CsP (P212121); r2SCAN+rVV10; formation energy per atom -0.6 eV atom⁻¹
rock salt OSr (#225); PBE0; formation energy per atom -2.8 eV atom⁻¹ [measured: formation enthalpy -141.1 kcal/mol (298 K)]
Na2ThS3 (P63/mmc); r2SCAN+rVV10; formation energy per atom -1.5 eV atom⁻¹
EuInP2Pt5 (#123); DFT-r2SCAN; formation energy per atom -0.8 eV atom⁻¹
CuP3Si2 (#44); DFT-HSE06; formation energy per atom -0.3 eV atom⁻¹
Mo2CH (#194), ISPIN = 1; DFT-r2SCAN; formation energy per atom 0.1 eV atom⁻¹
CuO4S (#2); DFT-r2SCAN; formation energy per atom -1.2 eV atom⁻¹ [measured: CuO4S (Pnma): formation enthalpy -184 kcal/mol (298 K, anhydrous crystalline)]
Al2O13V4 (#5); DFT-PBE; formation energy per atom -2.5 eV atom⁻¹
CuRb2Sb (#67); HSEsol; formation energy per atom -0.3 eV atom⁻¹
Cs2Ni3S4 (#70); r2SCAN+rVV10; formation energy per atom -0.9 eV atom⁻¹
K2O9Os2 (#148); DFT-r2SCAN; formation energy per atom -1.2 eV atom⁻¹
KFeTiO4 (Pc); r2SCAN+U; formation energy per atom -2.4 eV atom⁻¹
BaC2F2O4 (#68); DFT-r2SCAN; formation energy per atom -2.2 eV atom⁻¹
W2OsB (Pnma); DFT-r2SCAN; formation energy per atom -0.1 eV atom⁻¹
HfO8W2 (#15); r2SCANh; formation energy per atom -2.7 eV atom⁻¹
S2Se (#5), ISPIN = 1; DFT-PBE; formation energy per atom 0.0 eV atom⁻¹
FeLiO2 (#4); r2SCAN+U; formation energy per atom -1.9 eV atom⁻¹ [measured: FeLiO2 (cubic, Fm-3m): formation enthalpy -769 kJ/mol, or -1.993 eV/atom (298 K)]
LiNi2FeO4 (P2/c); r2SCAN+U; formation energy per atom -1.6 eV atom⁻¹
Au3I5 (#87); r2SCAN+D4; formation energy per atom 0.0 eV atom⁻¹
ScSe2Tl (#166); HSEsol; formation energy per atom -1.4 eV atom⁻¹
Br3CrTeV (#12); r2SCAN+U+rVV10; formation energy per atom -0.8 eV atom⁻¹
F3LiSr (#167); PBE0; formation energy per atom -3.6 eV atom⁻¹
BaNiSi3 (#107); DFT-r2SCAN; formation energy per atom -0.4 eV atom⁻¹
Bi2LuTe3U3 (#193); r2SCAN+rVV10; formation energy per atom -0.8 eV atom⁻¹
EuNiSi3 (#107); DFT-PBE; formation energy per atom -0.6 eV atom⁻¹
Al4P2Se3 (#9); DFT-HSE06; formation energy per atom -0.9 eV atom⁻¹
LuO4Rb2Y (#51); DFT-r2SCAN; formation energy per atom -3.0 eV atom⁻¹
HfCo3B2 (R-3m); DFT-r2SCAN; formation energy per atom -0.5 eV atom⁻¹
RuTi2 (#139); DFT-PBEsol; formation energy per atom -0.5 eV atom⁻¹
Cd5GdPt2 (#38); DFT-r2SCAN; formation energy per atom -0.5 eV atom⁻¹
ZnFe3O2(PO4)2 (C2); r2SCAN+U; formation energy per atom -2.1 eV atom⁻¹
Hg4NiRh (#123); DFT-r2SCAN; formation energy per atom 0.0 eV atom⁻¹